Q: What does HSE06 give for the complex formed by a magnesium-for-hafnium substitution and hydrogen at an interstitial site in m-HfO<sub>2</sub> (charge 0, spin 1/2, about C1 symmetry, nucleus: Mg with 6 O at 2.04 to 2.31 Å and 1 H at 2.09 Å, part of the defect, 2.56 Å from the atom with the most spin) (remark: this charge is never the stable one)?
A: The ²⁵Mg quadrupolar coupling constant C<sub>Q</sub> is -4.79 MHz, the asymmetry of the EFG tensor is 0.28, the atomic spin population (Voronoi partitioning) is 0.002 electrons and the s-orbital spin population in the atom's PAW sphere is -0.001 electrons.